Simulation summary

Q: What does r2SCAN+rVV10 give for the reaction O-H* + MoO2Cl2 → O-MoO2Cl* + HCl at a full inhibitor layer of aniline (bound by aniline + OH* → C6H6N* + H2O; 4.2 per nm²), less one molecule per cell, on amorphous HfO₂ with 6.7 OH per 100 Å² of surface (1.19 nm² cell) (remark: not checked against measurements; one patch of a glass that a learned potential made)?
A: The reaction energy between isolated reactants and isolated products is -0.41 eV.

Task: estimate the PBE0-D3(BJ) on r2SCAN+rVV10 geometries result for the reaction B-C + H2 → B-H + H-C of one molecule with one B-C bond in amorphous Si₂₈B₂₄N₅₄C₈H₁₀ cell representing SiBCN with 8 at.% H (at one 1.57 Å bond picked as typical, with the attacked B bonded to 2 N and 1 C, and the leaving C to 2 B and 2 Si at angles of 108°, 113° and 114° to the bond) (remark: the same calculation in r2SCAN+rVV10 missed its lab check on reaction energies; the glass is a bond-switching model; this glass's gap and easiest reactions may be those of defects).
Answer: energy of reaction from the separated gas molecule and glass, negative when energetically favored -0.12 eV

Q: What does r2SCAN+rVV10 give for the reaction CH3* + H* → CH4(g) (recombinative desorption) at two neighbouring atoms of a step's edge (Ge-CH3 and Ge-H) on otherwise H-saturated Si(001)(2×1) containing SB steps without rebonding (4.73 nm² cell) (remark: not checked against measurements; a state with two lone dangling bonds may have a lower, spin-polarized form; its electronic state is in doubt)?
A: The reaction energy ΔE_r to the isolated products is 1.26 eV, the ΔE_rxn (adsorbed products, before desorption) is 1.12 eV and the desorption energy E_des (gaseous product) is 0.14 eV.

Task: estimate the r2SCAN+rVV10 result for the reaction O-H* + O-GaMe2* → (O)2GaMe* + CH4 (later ligand exchange; following O-H* + GaMe3 → O-GaMe2* + CH4; the grafted Ga is bonded to two O of the surface) on amorphous InGaZnO₄ with 6.9×10¹⁴ OH/cm² (1.16 nm² cell) (remark: not checked against measurements; one patch of a glass that a learned potential made; other bonds change too).
Answer: reaction energy ΔE_r to the isolated products 0.55 eV, ΔE_rxn (adsorbed products, before desorption) 0.35 eV and desorption energy E_des (gaseous product) 0.20 eV

Task: estimate the r2SCAN+rVV10//rev-vdW-DF2 result for the reaction Ir(CH3NC(CH3)NCH2)* → Ir* + CH3NC(CH3)NCH2* on Ir(111) (remark: this method puts whole depositions too far uphill).
Answer: Δ_rE for separately adsorbed species 0.13 eV

Q: What does RPBE//r2SCAN+rVV10 give for the reaction Ru(EtCp)2 → Ru(EtCp)* + EtCp* (Ru(EtCp)2 = bis(ethylcyclopentadienyl)ruthenium) on clean TiN(100) (1.16 nm² cell) (remark: not checked against measurements)?
A: The adsorbed-product state energy with respect to the isolated reactants is 0.82 eV.

Q: What does RPBE//r2SCAN+rVV10 give for the etch step HBr(g) → Br (on 4 Ni) + H (on 4 Ni) (HBr breaking its H-Br bond) on clean Ni(100) (0.96 nm² cell) (remark: not checked against measurements)?
A: The product energy with respect to the separated reactants is -1.78 eV.

Task: estimate the optB88-vdW//r2SCAN+rVV10 result for the reaction C2H5S* → C2H4 + SH* at a full inhibitor layer of ethanethiol (bound by EtSH → C2H5S* + ½ H2; 6.3 per nm²) on clean Ru(0001) (1.57 nm² cell) (remark: r2SCAN+rVV10 missed its lab check on layers' densities and losses).
Answer: energy of reaction to the adsorbed products 1.01 eV, energy of reaction to the separated products 1.34 eV and desorption energy E_des of the gas-phase product 0.33 eV

Task: estimate the r2SCAN+rVV10 result for the reaction Si-C + HF → Si-F + H-C of one molecule with one Si-C bond in hydrogenated amorphous silicon carbonitride (SiCN:H) with 39% H (modelled as Si36N22C28H54) (at one 1.92 Å bond picked for a low transition state, with the attacked Si bonded to 2 N and 2 C, and the leaving C to 1 H and 3 Si at angles of 93°, 102° and 146° to the bond) (remark: this method missed its lab check on reaction energies; the glass is a bond-switching model).
Answer: energy of reaction from the separated gas molecule and glass, negative when energetically favored -1.78 eV

Q: What does r2SCAN+rVV10//rev-vdW-DF2 give for the MoO₂I₂* + B* → MoO₂I* + BI* step on the (110) surface of Mo (remark: this method puts whole depositions too far uphill; a bond is so stretched that an adsorbate may be little more than its pieces)?
A: The Δ_rE for separately adsorbed species is 0.80 eV.

Q: What does ωB97M-V//r2SCAN+rVV10 give for the reaction H* + H* → H2(g) (recombinative desorption) at the two atoms of one dimer (In-H and P-H) on otherwise clean InP(001)-2×4 with mixed dimers (2.77 nm² cell) (remark: not checked against measurements)?
A: The reaction energy ΔE_r to the isolated products is 0.46 eV, the ΔE_rxn (adsorbed products, before desorption) is 0.38 eV and the desorption energy E_des (gaseous product) is 0.08 eV.

Q: What does optB88-vdW//rev-vdW-DF2 give for SiF₄* ⟶ SiF₃* + F* at the Ni-terminated (100) facet of δ-phase Ni₂Si (lattice constants b < a < c) (remark: not checked against measurements)?
A: The Δ_rE for separately adsorbed species is -0.16 eV.

Task: estimate the rev-vdW-DF2 on r2SCAN+rVV10 geometries result for the reaction Si-O + HCl → Si-Cl + H-O of one molecule with one Si-O bond in SiO₂ in the amorphous state (at one 1.61 Å bond picked as typical, with the attacked Si bonded to 4 O, and the leaving O to 2 Si at an angle of 158° to the bond) (remark: the same calculation in r2SCAN+rVV10 missed its lab check on reaction energies; a learned potential made the glass).
Answer: energy of reaction from the separated gas molecule and glass, negative when energetically favored 1.02 eV

Task: estimate the HSE06-D3(BJ)//r2SCAN+rVV10 result for the reaction ZnEt2 → ZnEt* + Et* (ZnEt2 = diethylzinc) on amorphous Al₂O₃ with 7.2 OH per 100 Å² of surface (1.11 nm² cell) (remark: not checked against measurements; one patch of a glass that a learned potential made; other bonds change too; the product is barely a minimum; the slab has a lower form).
Answer: adsorbed-product state energy with respect to the isolated reactants 0.04 eV

Q: What does HSE06-D3(BJ)//r2SCAN+rVV10 give for the reaction N-H* + HfI4 → N-HfI3* + HI on amorphous Si3N4 with 4.3 NH2 and 4.3 NH per nm² (1.16 nm² cell) (remark: not checked against measurements; its edge-sharing tetrahedra may be unusually reactive; one patch of a glass that a learned potential made; other bonds change too; the slab has a lower form)?
A: The reaction energy between isolated reactants and isolated products is -1.37 eV.

Q: What does rev-vdW-DF2 give for AlH(CH₃)₂Cl* + TaCl₄* → Al(CH₃)₂Cl* + TaHCl₄* on Al₃Ta(110) (Al termination) (remark: this method puts whole depositions too far uphill; the program warned about an electronic state)?
A: The Δ_rE for separately adsorbed species is 0.14 eV.

Task: estimate the rev-vdW-DF2//r2SCAN+rVV10 result for the etch step *RhF2 + *F → RhF3(g) (the Rh is an adatom, and takes F from the terrace) on Rh(111) with 1.0 F/nm² on the terrace (0.99 nm² cell) (remark: not checked against measurements; a structure isn't fully relaxed; its electronic state is in doubt; r2SCAN+rVV10's magnetism here may be an artefact; the open-shell product is less sure).
Answer: overall reaction energy to the desorbed products 3.71 eV, desorption energy of the product molecule 3.23 eV and desorption energy of the gaseous product relative to its most stable adsorbed state found 3.66 eV

Task: estimate the r2SCAN+rVV10//rev-vdW-DF2 result for the reaction H₂* + Br* → HBr* + H* on W(110) (remark: not checked against measurements).
Answer: Δ_rE for separately adsorbed species 1.59 eV

Task: estimate the r2SCAN+rVV10//rev-vdW-DF2 result for bond scission in CHCCCHC* giving CHCC* and CHC* on C49-TiSi₂(021) terminated by Si atoms (lattice constants a < c < b) (remark: not checked against measurements; the surface itself rearranges).
Answer: Δ_rE for separately adsorbed species 0.20 eV

Q: What does rev-vdW-DF2 give for the dissociation of adsorbed SiH₄ into adsorbed SiH₃ and H on Mo/Si-terminated tetragonal MoSi₂(110) (remark: not checked against measurements)?
A: The Δ_rE for separately adsorbed species is 0.03 eV.

Q: What does HSE06-D3(BJ)//r2SCAN+rVV10 give for the reaction In(CH3)3(g) → In(CH3)2* + CH3* (dissociative adsorption; In(CH3)2 goes to the P atom and CH3 to the Ga atom) at the two atoms of one dimer (bare Ga and bare P) on clean GaP(001)-2×4 with mixed dimers (2.36 nm² cell) (remark: not checked against measurements)?
A: The E_rxn (product vs. separated reactants) is -1.74 eV.

Task: estimate the RPBE//rev-vdW-DF2 result for the surface reaction CH₃OH_ads → CH₃_ads + OH_ads on CoSi₂(111), Si termination (remark: not checked against measurements).
Answer: Δ_rE for separately adsorbed species -1.14 eV

Task: estimate the RPBE//rev-vdW-DF2 result for the reaction chain-C6* → CCCCC* + C* on Al/Sc-terminated Al3Sc(111) (chain-C6: a chain of bare carbon atoms) (remark: not checked against measurements; an adsorbed atom has sunk below the surface).
Answer: Δ_rE for separately adsorbed species -0.18 eV

Q: What does r2SCAN+rVV10 give for the reaction O-H* + Hf(NMe2)4 → O-Hf(NMe2)3* + HNMe2 (Hf(NMe2)4 = tetrakis(dimethylamido)hafnium) on a-MoO₃ surface (4.1 OH nm⁻²) representing the native oxide of molybdenum (1.46 nm² cell) (remark: not checked against measurements; a structure isn't fully relaxed; its electronic state is in doubt; one patch of a glass that a learned potential made; the path was followed in a higher electronic state)?
A: The adsorbed-product state energy with respect to the isolated reactants is -3.35 eV and the desorption energy E_des of the gas-phase product is 1.45 eV.